At the WC level, Pd substituting for Cu (site 3 of 3) in Sr2Cu4Ga3Sn (P-4m2) (25% Pd) shows a DOS within ~0.4 eV of E<sub>F</sub> of 0.474 states/eV per atom.
At the HSE06 hybrid DFT level, Mg<sub>4</sub>Bi<sub>3</sub> (I-43d) shows a DOS within ~0.4 eV of E<sub>F</sub> of 0.460 states/eV per atom.
At the r2SCAN meta-GGA level, WC-type MoN (P-6m2) shows a DOS within ~0.4 eV of E<sub>F</sub> of 0.557 states/eV per atom.
At the DFT-LDA level, Al<sub>4</sub>N<sub>2</sub>PSb (Amm2) shows a DOS within ~0.4 eV of E<sub>F</sub> of 0.210 states/eV per atom.
According to DFT (PBEsol), neutral Nb on the Ta site (Nb<sub>Ta</sub>) (site 2 of 2) in Ta<sub>2</sub>NbV<sub>2</sub>N<sub>5</sub> (P3m1) (40-atom cell) has a DOS within ~0.4 eV of E<sub>F</sub> of 0.167 states/eV per atom.
At the MS0 level, a neutral vacant Pt site (Va<sub>Pt</sub>) in Ru<sub>3</sub>PtPd<sub>2</sub>Si<sub>3</sub> (Pm) (36-atom cell) shows a DOS within ~0.4 eV of E<sub>F</sub> of 0.642 states/eV per atom.
At the BEEF-vdW level, SnSi<sub>3</sub>CGe<sub>3</sub> (Pm) shows a DOS within ~0.4 eV of E<sub>F</sub> of 0.070 states/eV per atom.
According to r2SCAN meta-GGA, neutral interstitial Ti (Ti<sub>i</sub>) in Ti<sub>2</sub>Ge (P4/nmm) (24-atom cell) has a DOS within ~0.4 eV of E<sub>F</sub> of 0.857 states/eV per atom.
At the r2SCAN meta-GGA level, ZrSnTe<sub>4</sub> (Imma) shows a DOS within ~0.4 eV of E<sub>F</sub> of 0.435 states/eV per atom.
According to r²SCAN+SOC, neutral Pt on the Ag site (Pt<sub>Ag</sub>) (next to 6 Ag and 6 Pt) in Pt<sub>4</sub>Ag<sub>5</sub> (I4/mmm) (27-atom cell) has a DOS within ~0.4 eV of E<sub>F</sub> of 0.664 states/eV per atom.
According to HSE06 hybrid DFT, HfNiGa (P-62m) has a DOS within ~0.4 eV of E<sub>F</sub> of 0.259 states/eV per atom.
According to rMS-RPBEl, Ru<sub>3</sub>Pt<sub>5</sub> (P4/mmm) has a DOS within ~0.4 eV of E<sub>F</sub> of 1.247 states/eV per atom.